DFT results

formula & symmetry & theory & result \\
\hline
Ba1 Cu2 Sr1 & P-6m2 & r2SCAN+rVV10 & interband ε2 (3 eV) 5.2; interband ε2 (5 eV) 2.3 \\
chalcopyrite CuBSe2 & I-42d & r2SCAN & shear modulus 54.3 GPa; Young's modulus 137 GPa; Poisson ratio 0.27; density 5.71 g/cm³; hydrostatic bulk modulus 97.7 GPa; universal anisotropy index 0.56 \\
MgTiAu6 & C2/m & r2SCAN & formation energy -0.36 eV/atom \\
C2 N3 Rb1 & P2$_1$/c & HSE06 & calculated least direct gap 5.15 eV; calculated band gap with spin-orbit coupling 4.95 eV \\